DFT results

W in place of Ti at the 180° domain wall on (100) in tetragonal PbTiO3, with a and b clamped to SrTiO3, charge +2, defect at (0.5, 0.5, 0.5) of the non-polar parent's cell, one defect per 65 Å² of wall, wall moving held flat by PBEsol on r²SCAN+rVV10 geometries (remark: not checked against measurements) → barrier for the same area of wall without the defect 0.317 eV
Nb replacing a host Li atom at the 180° domain wall lying in the (11-20) plane of ferroelectric LiTaO3 (R3c), Y wall, defect charge +4 e, site (0.25, 0.25, 0.25) of the paraelectric rhombohedral parent cell, A_wall = 81 Å² per defect by PBEsol on r²SCAN+rVV10 geometries (remark: not checked against measurements) → barrier for the same area of wall without the defect 0.105 eV
Hf_Al at the 180° (21-30) domain wall in wurtzite AlN, inversion domain boundary (IDB*) stepping via migration of its kinks, kink spacing 2½ cells, +4% biaxial strain normal to the polar axis, q = +1, 83 Å² of wall per defect by LDA on r²SCAN+rVV10 geometries (remark: not checked against measurements) → barrier for the same area of wall without the defect 0.598 eV
a proton bound to O at the 180° domain wall on (100) in polar orthorhombic (Pca21) HfO2, with the tetragonal pattern kept and the polar layers in register, charge +1, defect at (0.25, 0.75, 0.25) of the non-polar parent's cell, 3-fold O site, one defect per 51 Å² of wall, wall moving with oxygen staying in its cation tetrahedron by r²SCAN on r²SCAN+rVV10 geometries (remark: not checked against measurements; depends on the cell's width) → barrier for the same area of wall without the defect 0.321 eV
Be_Ga at the 180° (10-10) domain wall in wurtzite GaN, IDB* zigzag inversion boundary, net charge -1 on the defect, defect density on the wall 1 per 99 Å², wall moving as a whole flat front by HSE06 on r²SCAN+rVV10 geometries (remark: not checked against measurements) → barrier for the same area of wall without the defect 3.425 eV
aluminum substituted for hafnium and complexed with one oxygen vacancy at the head-to-tail 90° (011) domain boundary in orthorhombic HfO2 (space group Pca21), a twin that exchanges b and c, by the operation (a,c,b), charge +1, defect at (0, 0, 0) and (0.25, -0.25, -0.25) of the non-polar parent's cell, 3-fold O site, one defect per 74 Å² of wall, wall moving with oxygen staying in its cation tetrahedron by HSE06 on r²SCAN+rVV10 geometries (remark: not checked against measurements) → barrier for the same area of wall without the defect 0.060 eV
Mg_Al at the 180° (21-30) domain wall in wurtzite AlN, IDB*-type boundary kinked every 2½ cells, advancing by displacement of its kinks, defect in the -1 charge state, 82 Å² of wall per defect by r²SCAN+rVV10 (remark: not checked against measurements) → barrier for the same area of wall without the defect 1.025 eV
O_N at the 180° (10-10) domain wall in wurtzite AlN, IDB* in the zigzag orientation, +2% equibiaxial strain transverse to the polarization, +1 charge state, 93 Å² of boundary per defect, propagation restricted to a planar wall by r²SCAN+rVV10 (remark: not checked against measurements) → barrier for the same area of wall without the defect 2.525 eV